Calculated properties

Crystal, Symmetry, System, Functional, Calculated smallest direct gap [eV], experimental value
Al1 Ga2 P3, #156, -, r²SCAN+D4, 2.419, -
Nb1 O6 Sc1 Sr2, #38, -, revPBE, 1.737, -
Al1 As4 Ga3, #156, +1.5% axial strain in the [0001] direction, GW (G0W0 from PBE), 1.263, "Ga0.75Al0.25As (alloy, F-43m): band gap = 1.81 eV (film, 300 K, direct, reflectivity)"
Ge1 Os4 Si3, #146, -1.5% (11-20) biaxial strain, LDA, 0.481, -
Ga4TeSe2S, P3m1, -, GW (G0W0 from PBE), 1.335, -
Na3V6N11, P4bm, -2% uniaxial strain along [100], PBE0, 2.812, -
LiAgGeO3, Pmm2, +1% uniaxial strain along [001], HSE06@PBE, 2.523, -
Hf1 O4 Zr1, #65, "ε = +3% along [100], all other strain components zero", HSE06@PBE, 5.484, -